DFT results

Q: What does r2SCAN on r2SCAN+rVV10 geometries give for a surface Ti atom (bonded to 6 O; 1.4 Å below the adsorbate-free surface's top heavy atom) beside reacted XeF2 (split into Xe (with no bond to the surface) and 2 × F (on Ti)) on hydroxylated (001) face of anatase-phase TiO$_{2}$ bearing 4.7 terminal OH groups per square nanometer (areal coverage of 0.78 per square nanometer) (remark: the real surface's full reconstruction is left out; other products may be lower)?
A: The ground-state q$_{Bader}$(Ti) is 2.27 e and the net Bader charge of the core-ionized titanium atom, core-hole charge included is 2.06 e.